Simulation summary

[MACE-MPA-0 (machine-learned potential)] cubic BiPtRhAg (F-43m, no. 216) (remark: without LO-TO splitting): highest zone-center phonon = 131 cm⁻¹
[PBE+D3(BJ)] orthorhombic GaLiBr4 (Cmmm, no. 65): formation energy = -1.18 eV per atom
[revPBE] tetragonal NbTiC2 (P4/mmm, no. 123): density of states within about 0.2 eV of the Fermi level = 0.328 states/eV per atom, mean Fermi velocity = 6.184 10⁵ m/s
[HSE06@PBE] trigonal ZrSiC2 (P3m1, no. 156): calculated smallest direct gap = 1.731 eV